Computed values

With r2SCAN-D4 on a saddle from the learned potential OrbMol-v2, we obtain for the gas-phase ligand exchange MoO2Br2 + Al(N(CH3)2)3 → MoO2(N(CH3)2)Br + Al(N(CH3)2)2Br (remark: not checked against measurements; DFT didn't confirm this saddle) a TS electronic energy relative to the isolated reactants (singlet surface, step 2 of 2) of -102.6 kJ/mol.